Within G0W0+BSE, tetragonal potassium azide (ε = -3% along [100], all other strain components zero) is found to have a binding energy of the lowest zero-momentum exciton of 2.943 eV and a BSE refractive index at 589 nm of 1.613.

SrCoO6Br (P312) (+1% uniaxial strain along [0001], other dimensions held) was studied in HSE06+BSE, where its binding energy of the lowest zero-momentum exciton equals 1.069 eV and its E_opt (first bright exciton) equals 2.136 eV.

carbonyl sulfide (R3m, #160) was studied in HSE06+BSE, where its binding energy of the lowest zero-momentum exciton equals 4.206 eV and its E_opt (first bright exciton) equals 4.853 eV.

lithium hexafluorozirconate (P-31m, #162) was studied in HSE06+BSE, where its binding energy of the lowest zero-momentum exciton equals 3.251 eV, its E_opt (first bright exciton) equals 6.483 eV and its BSE refractive index at 589 nm equals 1.594.

Within HSE06+BSE, F6 In1 K1 Na1 Rb1 (F-43m, #216) is found to have a binding energy of the lowest zero-momentum exciton of 2.159 eV, an E_opt (first bright exciton) of 5.974 eV and a BSE refractive index at 589 nm of 1.501.

Within G0W0+BSE, ferroelectric lithium niobate (R3c, #161) (+2.4% [0001] uniaxial strain) is found to have a binding energy of the lowest zero-momentum exciton of 0.729 eV, an E_opt (first bright exciton) of 5.098 eV and a BSE refractive index at 589 nm of 2.272. In experiments on unstrained LiNbO3 (R3c), the refractive index is 2.2 (at 1060 nm, 298 K).

Within HSE06+BSE, Al1 Cs2 H6 Na1 (Fm-3m, #225) is found to have a binding energy of the lowest zero-momentum exciton of 0.534 eV and a BSE refractive index at 589 nm of 2.068.

Within G0W0+BSE, strontium metatantalate (C2/m, #12) is found to have a binding energy of the lowest zero-momentum exciton of 1.317 eV, an E_opt (first bright exciton) of 5.534 eV and a BSE refractive index at 589 nm of 1.934.

Within HSE06+BSE, As1 Cl4 F1 Fr2 O1 (I4mm, #107) is found to have a binding energy of the lowest zero-momentum exciton of 2.259 eV and an E_opt (first bright exciton) of 1.153 eV.

Within HSE06+BSE, strontium sulfate (I41/amd, #141) is found to have a binding energy of the lowest zero-momentum exciton of 1.200 eV and a BSE refractive index at 589 nm of 1.692. In the lab, SrSO4 (celestine) shows a refractive index of 1.624 (at 589 nm, orthorhombic).

Cs2KZrOBr5 (I4mm) was studied in G0W0+BSE, where its binding energy of the lowest zero-momentum exciton equals 1.557 eV and its BSE refractive index at 589 nm equals 1.689.

Tl2SeSO5 (P1) was studied in G0W0+BSE, where its binding energy of the lowest zero-momentum exciton equals 1.128 eV, its E_opt (first bright exciton) equals 4.469 eV and its BSE refractive index at 589 nm equals 1.962.

Cs1 Hg1 Rb1 Te1 (F-43m, #216) was studied in HSE06+BSE, where its binding energy of the lowest zero-momentum exciton equals 0.409 eV, its E_opt (first bright exciton) equals 2.321 eV and its onset of the high-absorption region (α ≥ 10/μm) equals 2.126 eV.

M-YTaO4 (C2/c) (at 3 GPa) was studied in HSE06+BSE, where its binding energy of the lowest zero-momentum exciton equals 0.831 eV, its E_opt (first bright exciton) equals 5.338 eV and its BSE refractive index at 589 nm equals 2.165.

Within HSE06+BSE, argyrodite Li6PO5Br is found to have a binding energy of the lowest zero-momentum exciton of 0.850 eV, an E_opt (first bright exciton) of 6.249 eV and a BSE refractive index at 589 nm of 1.774.

Within HSE06+BSE, Li1 O4 Rb1 W1 (I-4, #82) (-3.6% [001] uniaxial strain) is found to have a binding energy of the lowest zero-momentum exciton of 2.730 eV, an E_opt (first bright exciton) of 4.041 eV and a BSE refractive index at 589 nm of 1.703.